First-principles data

reaction GeCl₃Br(g) + e⁻ → GeCl₃(g) + Br⁻(g) by r2SCAN-D4//ωB97X-D3(BJ) (remark: not checked against measurements) → thermochemical threshold energy at 0 K -0.20 eV
the aqueous cleavage of the Si-O bond of Si(OH)3-OSiH3 (a cluster model of SiO2) by HF, 2 further explicit waters, etchant at 1 mol/L, associative path by ωB97M-V/C-PCM//B3LYP-D4 (remark: this method missed its lab check; the change with temperature is unreliable) → log10 of the Eyring rate per bond in s⁻¹ (80 °C, 1 mol/L of etchant) 0.5
non-crystalline InGaZnO₄, Zn atom (neighbours O at 1.94, 1.95 and 2.02 Å; H at 1.66 Å; nearest metal Zn at 2.93 Å; 1.66 Å from the defect) at an O vacancy holding two H (charge 0; as two H on metals; the missing O was bonded to 3 In and 1 Zn; nearest metals In at 2.1 Å, In at 2.3 Å, Zn at 2.3 Å, In at 2.4 Å and Zn at 2.9 Å) by r2SCAN ΔSCF (remark: not checked against measurements; a learned potential made the glass; includes a lasting rearrangement of the glass) → core-level Zn 2p binding-energy shift (relative to its element's mean in the defect-free film) 0.16 eV
Ba₂TiO₄ in the Ruddlesden-Popper structure, coherently strained (001) film, biaxial ε∥ = -2%, I4/mmm symmetry by r2SCAN+rVV10 (remark: not checked against measurements) → strain energy relative to the stress-free cell 58.4 meV per formula unit, mean in-plane stress (positive if tensile) -5.0 GPa